Computed values

According to RPBE//rev-vdW-DF2, the reaction Ni(CH2CHCH2)2* → Ni(CH2CHCH2)(CH2CHCH)* + H* on Al-terminated NiAl(100) has a reaction barrier measured from the adsorbed reactant of 0.81 eV and a transition-state energy referenced to the vapour-phase reactant of -1.31 eV.

According to DFT-HSE06, Zn on Si's site near the interface of pseudomorphic Si0.75Ge0.25 on Si(001) (2.0 Å into the Si0.75Ge0.25 from interface 1, at a site bonded to 4 Si, Fermi level at the VBM of Si0.75Ge0.25, against hcp Zn and Si) (remark: one site in one model; a hybrid's energy for a metal is a doubtful reference; not checked against measurements) has a defect formation energy in charge state 0 of 2.32 eV, a defect formation energy in charge state -1 of 2.37 eV and a defect formation energy in charge state -2 of 2.76 eV.